Simulation summary

amorphous Sb17As13Te70
functional: r²SCAN+rVV10
remark: a learned potential made the glass
mass density: 5.74 g/cm3

amorphous 81SiO2-10.7Al2O3-8.3P2O5 (mol%)
functional: r²SCAN+rVV10
remark: a learned potential made the glass
mass density: 2.301 g/cm3
Young's modulus E: 67.072 GPa
average number of nearest neighbors per cation: 4.015
mean bond length ⟨d⟩: 1.632 Å
E_form: -2.888 eV per atom

amorphous Si0.77Y0.13Mg0.05Ta0.05O1.461N0.299
functional: DFT-r2SCAN
remark: a learned potential made the glass
E_form: -2.637 eV per atom

amorphous Ga30Si11Te59
functional: r²SCAN+rVV10
remark: a learned potential made the glass
harmonic c_V at 500 K: 0.246 J/(g K)
harmonic c_V at 600 K: 0.248 J/(g K)